## amorphous SiO2 with 4.1 OH per nm², reaction O-H* + Ru(tmm)(CO)3 → O-Ru(CO)3(tmm·H)* (Ru(tmm)(CO)3 = tricarbonyl(trimethylenemethane)ruthenium) at a full inhibitor layer of phenylphosphonic acid (bound by PhPO3H2 + OH* → PC6H6O3* + H2O; 3.4 per nm²), 1.45 nm² cell
HSE06-D3(BJ)//r2SCAN+rVV10 results
remark: not checked against measurements; a surface atom is drawn up, over an unknown barrier; from a constrained structure, not a true saddle; one patch of a glass that a learned potential made; the slab has a lower form
transition-state energy (relative to the separated reactants): 4.45 eV
activation barrier (from the adsorbed state): 5.05 eV
shift of the transition-state energy by the inhibitor (inhibited less uninhibited surface, each at its best site): 4.34 eV

## amorphous HfO2 with 6.7 OH/nm², reaction O-H* + ZrCp(NMe2)3 → O-Zr(C5H5)(NMe2)2* + HNMe2 (ZrCp(NMe2)3 = (cyclopentadienyl)tris(dimethylamido)zirconium) at a full inhibitor layer of (dimethylamino)trimethylsilane (bound by SiMe3(NMe2) + H* → SiC3H9* + C2H7N; 2.5 per nm²), lateral cell area: 1.19 nm²
rev-vdW-DF2//r2SCAN+rVV10 results
remark: not checked against measurements; a surface atom is drawn up, over an unknown barrier; an unconfirmed saddle; one patch of a glass that a learned potential made
transition-state energy (relative to the separated reactants): 1.38 eV
activation barrier (from the adsorbed state): 2.05 eV

## clean Ru(0001), reaction [C5H14NSi]* + HfCp2Me2 → Me* + [C5H14NSi]Hf(C5H5)2Me* (HfCp2Me2 = bis(cyclopentadienyl)dimethylhafnium) at a full inhibitor layer of (dimethylamino)trimethylsilane (bound by SiMe3(NMe2) → SiC5H14N* + ½ H2; 1.9 per nm²), less one molecule per cell,, lateral cell area: 1.57 nm²
rev-vdW-DF2//r2SCAN+rVV10 results
remark: not checked against measurements; from a constrained structure, not a true saddle
transition-state energy (relative to the separated reactants): 1.27 eV
activation barrier (from the adsorbed state): 2.41 eV

## wurtzite CoO(0001) with 5.7 bridging OH per nm² (a model of cobalt's native oxide), reaction Ru(EtCp)2 → C14H17Ru* + H* (by C-H scission, and then H2O leaves to the gas; Ru(EtCp)2 = bis(ethylcyclopentadienyl)ruthenium) at a full inhibitor layer of (dimethylamino)trimethylsilane (bound by SiMe3(NMe2) + H* → SiC3H9* + C2H7N; 2.8 per nm²), less one molecule per cell,, 1.40 nm² cell
r2SCAN+rVV10 results
remark: not checked against measurements
transition-state energy (relative to the separated reactants): -0.21 eV
activation barrier (from the adsorbed state): 0.81 eV
shift of the transition-state energy by the inhibitor (inhibited less uninhibited surface, each at its best site): -0.31 eV
reaction energy (from the separated reactants to the adsorbed products): -0.38 eV
reaction energy (from the separated reactants to the separated products): 0.41 eV

## native oxide of molybdenum, modeled as amorphous MoO3 with 4.1 OH per nm², reaction O-H* + Ru(tmm)(CO)3 → O-Ru(CO)3(tmm·H)* (Ru(tmm)(CO)3 = tricarbonyl(trimethylenemethane)ruthenium) at a full inhibitor layer of butylphosphonic acid (bound by BuPO3H2 + OH* → PC4H10O3* + H2O; 3.4 per nm²), less one molecule per cell,, lateral cell area: 1.46 nm²
r2SCAN+rVV10 results
remark: not checked against measurements; from a constrained structure, not a true saddle; one patch of a glass that a learned potential made; the reference layer relaxed to a lower form
transition-state energy (relative to the separated reactants): 0.86 eV
shift of the transition-state energy by the inhibitor (inhibited less uninhibited surface, each at its best site): 0.81 eV

## Si0.5Ge0.5(100)-(2×1), with one H on each dimer atom, reaction MoF6 → MoF5* + F* (opening one of the surface's Si-Ge bonds), 1.22 nm² cell
HSE06-D3(BJ)//r2SCAN+rVV10 results
remark: r2SCAN+rVV10 missed its lab check on barriers; a spin crossing wasn't calculated; from a constrained structure, not a true saddle; its electronic state is in doubt; one random arrangement of the alloy; the path was followed in a higher electronic state
transition-state energy (relative to the separated reactants): -0.15 eV

## bare TiN(100), reaction [C4H11O3Si]* + Mo(CO)6 → [C4H11O3Si]Mo(CO)5* + CO at a full inhibitor layer of butyltrihydroxysilane (bound by Si(nBu)(OH)3 → SiC4H11O3* + ½ H2; 5.6 per nm²), less one molecule per cell,, 1.78 nm² cell
r2SCAN+rVV10 results
remark: not checked against measurements; a higher saddle may lie on the way; a structure isn't fully relaxed; from a constrained structure, not a true saddle
transition-state energy (relative to the separated reactants): 2.19 eV

## non-crystalline Si3N4 with 4.3 surface NH2 and 4.3 surface NH per square nanometer, reaction [C8H17O3P]H* + HfCl4 → [C8H17O3P]HfCl3* + HCl at a full inhibitor layer of octylphosphonic acid (bound by OctPO3H2 + NH2* → PC8H18O3* + NH3; 4.3 per nm²), lateral cell area: 1.16 nm²
rev-vdW-DF2//r2SCAN+rVV10 results
remark: not checked against measurements; from a constrained structure, not a true saddle; its edge-sharing tetrahedra may be unusually reactive; one patch of a glass that a learned potential made; the slab has a lower form; the top may be a constrained point on the way into the layer
transition-state energy (relative to the separated reactants): 1.49 eV

## clean W(110), reaction MoF6 → MoF5* + F* at a full inhibitor layer of aniline (bound by aniline → C6H6N* + ½ H2; 2.7 per nm²), lateral cell area: 1.48 nm²
optB88-vdW//r2SCAN+rVV10 results
remark: not checked against measurements; from a constrained structure, not a true saddle
transition-state energy (relative to the separated reactants): -1.80 eV
activation barrier (from the adsorbed state): 0.34 eV
shift of the transition-state energy by the inhibitor (inhibited less uninhibited surface, each at its best site): 0.91 eV

## clean Cu(111), reaction Ru(EtCp)2 → Ru(EtCp)* + EtCp* (Ru(EtCp)2 = bis(ethylcyclopentadienyl)ruthenium) at a full inhibitor layer of butanoic acid (bound by nPrCOOH → C4H7O2* + ½ H2; 6.1 per nm²), lateral cell area: 1.48 nm²
r2SCAN+rVV10 results
remark: not checked against measurements; a surface atom is drawn up, over an unknown barrier; from a constrained structure, not a true saddle; the inhibitors move aside, over an unknown barrier
transition-state energy (relative to the separated reactants): 4.09 eV
activation barrier (from the adsorbed state): 4.61 eV

## clean Mo(110), reaction Si(OH)(OtBu)3 → Si(OtBu)3* + OH* (Si(OH)(OtBu)3 = tris(tert-butoxy)(hydroxy)silane) at a full inhibitor layer of (dimethylamino)trimethylsilane (bound by SiMe3(NMe2) → SiC5H14N* + ½ H2; 2.0 per nm²), less one molecule per cell,, lateral cell area: 1.54 nm²
r2SCAN+rVV10 results
remark: not checked against measurements; from a constrained structure, not a true saddle
transition-state energy (relative to the separated reactants): -0.29 eV
activation barrier (from the adsorbed state): 0.97 eV
shift of the transition-state energy by the inhibitor (inhibited less uninhibited surface, each at its best site): 1.61 eV

## hydroxylated hexagonal La2O3(0001), with 10.0 OH per nm², reaction Ru(tmm)(CO)3 → Ru(tmm)(CO)2* + CO (Ru(tmm)(CO)3 = tricarbonyl(trimethylenemethane)ruthenium) at a full inhibitor layer of butanethiol (bound by BuSH + OH* → C4H9S* + H2O; 5.8 per nm²), 1.20 nm² cell
HSE06-D3(BJ)//r2SCAN+rVV10 results
remark: not checked against measurements; from a constrained structure, not a true saddle; the slab has a lower form; the surface has many forms, and lower ones may exist
transition-state energy (relative to the separated reactants): 7.96 eV
activation barrier (from the adsorbed state): 8.28 eV
shift of the transition-state energy by the inhibitor (inhibited less uninhibited surface, each at its best site): 7.30 eV

## Cu2O(100) with 5.6 bridging OH per nm² (a model of copper's native oxide), carrying the product of O-H* + CoCp2 → O-Co(C5H5)* + CpH, reaction Co(C5H5)* + H2 → CoH* + CpH, lateral cell area: 1.43 nm²
optB88-vdW//r2SCAN+rVV10 results
remark: not checked against measurements; a spin crossing wasn't calculated; the precursor's own reaction is doubtful
transition-state energy (relative to the separated reactants): 0.38 eV

## disordered RuO2 layer on Ru(0001), with 3.8 OH per nm² (a model of ruthenium's native oxide), reaction O-H* + Mo(NtBu)2(NMe2)2 → O-Mo(NtBu)(NHtBu)(NMe2)2* (Mo(NtBu)2(NMe2)2 = bis(tert-butylimido)bis(dimethylamido)molybdenum), 1.57 nm² cell
r2SCAN+rVV10 results
remark: this method missed its lab check on barriers; a structure isn't fully relaxed; its electronic state is in doubt; one patch of a glass that a learned potential made
transition-state energy (relative to the separated reactants): -2.33 eV

## Si(100)-2×1 fully covered by H–Si–Si–NH2 dimers with the same orientation along the row, reaction Ru(tmm)(CO)3 → Ru(tmm)(CO)2* + CO (Ru(tmm)(CO)3 = tricarbonyl(trimethylenemethane)ruthenium) at a full inhibitor layer of butanethiol (bound by BuSH + NH2* → C4H9S* + NH3; 3.4 per nm²), lateral cell area: 1.18 nm²
rev-vdW-DF2//r2SCAN+rVV10 results
remark: not checked against measurements; a higher saddle may lie on the way
transition-state energy (relative to the separated reactants): 2.00 eV
activation barrier (from the adsorbed state): 2.41 eV
shift of the transition-state energy by the inhibitor (inhibited less uninhibited surface, each at its best site): 0.79 eV

## OH-terminated wurtzite ZnO(0001) with a bridging hydroxyl density of 5.6 nm⁻², reaction HfCl4 → HfCl3* + Cl* at a full inhibitor layer of (dimethylamino)trimethylsilane (bound by SiMe3(NMe2) + H* → SiC3H9* + C2H7N; 2.8 per nm²), less one molecule per cell,, lateral cell area: 1.44 nm²
rev-vdW-DF2//r2SCAN+rVV10 results
remark: not checked against measurements; the polar slab has an unscreened field
transition-state energy (relative to the separated reactants): -2.70 eV
activation barrier (from the adsorbed state): 0.46 eV
reaction energy (from the separated reactants to the adsorbed products): -2.82 eV